{"formula": "unsupported 8-cation-layer (101) slab cleaved from ferroelectric o-HfO2 (Pca21)", "case": "polarized along c, with F⁻ adsorbates on the positive surface and fluorine substituted for oxygen on the negative, each at a coverage of 2 per 36 Å²", "xc": "r2SCAN+rVV10", "remark": "not checked against measurements; includes the effect of the field from its faces' net charge; the bare film is only metastable; it may have no barrier to the lower form; only metastable", "total-energy change from the pristine slab per charge pair introduced at the surfaces, with HF as reactant and H2O as product (negative = exothermic) [eV]": -3.069}
{"formula": "a free-standing (001) film of 8 cation layers cut from polar orthorhombic (Pca21) Hf0.5Zr0.5O2", "case": "polar axis c, Hf and Zr in alternate planes, with 2 H2O taken up on each face per 26 Å² cell, faces named by its polarization as cut", "xc": "PBEsol on r2SCAN+rVV10 geometries", "remark": "the same calculation in r2SCAN+rVV10 missed its lab check; the film left that phase as it relaxed, and what it became depends on the search; rough, as the bare film leaves this phase", "average adsorption energy E_ads per H2O molecule, referenced to the clean slab (negative if favourable) [eV]": -1.366}